Simulation summary

Calculations on the recoil ejection of N from the surface of initially bare Mo(110), then modified (added N: 3.6 per nm²) (kick along the outward normal to the N atom, which has 3 N-Mo bonds to the surface and is outermost, 0.84 nm² cell at 0 K) with PBEsol on r²SCAN geometries (remark: the same calculation in r2SCAN missed its lab check on differences between elements' cohesive energies) yield a ΔE for removal of neutral N to infinity (all atoms frozen) of 7.67 eV. With DFT-HSE06, we obtain for the complex formed by a vacancy on the O sublattice and Mg replacing Hf in HfZrO4 (Pc, monoclinic) (O site, CN = 2 Hf + 1 Zr, ⟨d⟩ = 2.11 Å, M = 0 μB (q = 0) and 1 μB (q = -1)) (remark: from an extrapolated curve; such barriers missed their lab check, and real ones can be far lower) an Eb,n (classical, CC diagram, q = 0 before capture) of 0.00 eV. Calculations on Mn on Ga's site next to a vacancy of N in wurtzite GaN (P63mc) (charge +2, spin 3/2, about Cs symmetry, nucleus: Mn with 3 N at 1.90 to 1.91 Å, part of the defect and with the most spin) with DD-PBE0 on HSE06 geometries (remark: transition-metal guests' couplings missed their lab check; may be spin-contaminated; the orbital term is left out, and may be large) yield an A_iso(⁵⁵Mn) of -12.3 MHz and an A_aniso(⁵⁵Mn) (A∥ = A_iso + 2A_aniso) of -19.6 MHz. With r²SCAN with semicore states, we obtain for a Ga atom (bonded to 5 O at 1.84 to 2.00 Å) in amorphous In-Ga oxide (In:Ga = 1:2) (defect-free, quenched sample 5) (remark: such values missed their lab check; a learned potential made the glass) a C_Q(⁷¹Ga) of -16.8 MHz. Calculations on an ordered monolayer of the carboxylic acid C12H24O2 (R-COOH → RCOO* + ½ H2, R = undecyl) on clean Al(111) with rev-vdW-DF2 (remark: this kind of calculation missed its lab check) yield a most stable coverage by energy per molecule (among 3.63, 4.15 and 4.84) of 4.15 molecules/nm². With DFT-r2SCAN, we obtain for Au_i migration in BN (F-43m, cubic) (path: the lowest for long-range travel, charge +1) (remark: not checked against measurements) a migration barrier at a hydrostatic volumetric strain of -1.5% of 3.918 eV, a migration barrier at a hydrostatic volumetric strain of +1.5% of 3.721 eV, an activation energy for migration in the most favorable orientation, (001) biaxial strain of -2% of 4.479 eV, an activation energy for migration in the most favorable orientation, (001) biaxial strain of +2% of 3.734 eV, a diffusion barrier for the most favourable orientation under uniaxial [110] loading, strain -1% of 3.754 eV and a diffusion barrier for the most favourable orientation under uniaxial [110] loading, strain +1% of 3.669 eV. Calculations on a Si atom (bonded to 1 O at 1.64 Å, 1 Cl at 2.04 Å and 2 Si at 2.36 to 2.37 Å; bonded to the added Cl; 0.5 Å into the Si from the Si/SiO2 interface at the channel's lower face) at a Si dangling bond (backed by two Si and one O) with added Cl (charge 0; 0.4 Å into the amorphous SiO2 from the Si/SiO2 interface at the channel's lower face) in a stack of La-doped HfO2/SiO2 gate stack on Si(001) with HSE06 ΔSCF (remark: atoms' shifts narrowly missed their lab check; one small model of the interface; the frozen core made Si's shifts 12% too large in test molecules) yield a Si 2p XPS chemical shift from the mean binding energy inside the defect-free silicon of 1.78 eV. With HISS, we obtain for an N dangling bond (backed by two Si) near the interface of SiO2 on Si3N4 (6.6 Å into the amorphous Si3N4 from interface 2, total charge 0, reaction: N-H → bare N + H on a nearby anion) (remark: one path at one site in one model; not checked against measurements) an activation energy of the forward reaction of 1.82 eV, a reverse barrier of 0.22 eV and a reaction energy, ΔE of 1.61 eV. Calculations on the complex formed by Hf replacing Si and C replacing Si in beta-Si3N4 (charge -3, spin 1/2, about C1 symmetry, nucleus: Si with 4 N at 1.70 to 1.74 Å, 2.6 Å from the atom with the most spin) with DFT-HSE06 (remark: the isotropic part lacks core polarization) yield a ²⁹Si Fermi contact term of -92.4 MHz and an anisotropic ²⁹Si hyperfine constant b (A∥ = a + 2b) of -3.87 MHz. Calculations on a Si dangling bond (backed by two O and one Si) with added Br near the interface of SiO2 on Si0.75Ge0.25(110) strained to Si (1.4 angstroms inside the SiO2 (amorphous) from interface 1) with DFT-HSE06 (remark: one site in one model) yield a net spin polarization N↑ − N↓ in charge state 0 of 0.00 μB, a Br–Si bond length, the shortest bond of the Br atom, in charge state 0 of 2.198 angstrom and an IAO partial charge on Br (charge state 0) of -0.21 e. Calculations on an O atom (bonded to 1 In and 2 Ga; 3.44 Å from the defect) at interstitial H (charge -1; as H on metal; nearest metals Ga at 1.6 Å, Ga at 1.7 Å, Ga at 2.7 Å, Ga at 3.1 Å and Ga at 3.1 Å) in a-In-Ga-O (cation ratio In:Ga = 1:5) with HSE06 on r²SCAN geometries (remark: such values missed their lab check; a learned potential made the glass; usually not the lowest form at this charge) yield a ¹⁷O NMR quadrupolar coupling parameter C_Q of 6.27 MHz. Calculations on an In atom (bonded to 5 O; 2.98 Å from the defect) at interstitial H (charge +1; as a hydroxyl; nearest metals Zn at 2.4 Å, Zn at 2.4 Å, In at 2.6 Å, Ga at 2.7 Å and In at 2.9 Å) in amorphous In-Ga-Zn-O (In:Ga:Zn = 5:1:6) with DFT-r2SCAN (remark: not checked against measurements; a learned potential made the glass; without the cell's charged background, about 0.2 eV higher per unit of positive charge; with the core hole its sign may differ) yield an initial-state In 1s core-level shift (CLS) from the mean In binding energy in the defect-free film of 0.16 eV and a ΔEB(In 1s, initial state) with respect to the same site in the defect-free cell of -0.04 eV.